an M-phase (P21/c) ZrO2 (-111) film with 6 layers of metal ions and vacuum on both sides (with 2 H2O taken up on each face, doped with 1 Ge for Zr per 44 Å² cell, dopants in the outermost cation layer) was studied in LDA on r²SCAN+rVV10 geometries (remark: not checked against measurements), where its solution energy (taking up rutile GeO2 and giving off monoclinic ZrO2) equals 0.420 eV per Ge.